When RbCeSeS in R3m, No. 160 is calculated with r²SCAN+rVV10, the other spins edge below the valence band top is 1.73 eV and the other spins edge above the conduction band bottom is 0.16 eV.

When Sr4Ni3O9 in P321 is calculated with r²SCAN+U, the other spins edge below the valence band top is 0.00 eV and the other spins edge above the conduction band bottom is 0.00 eV.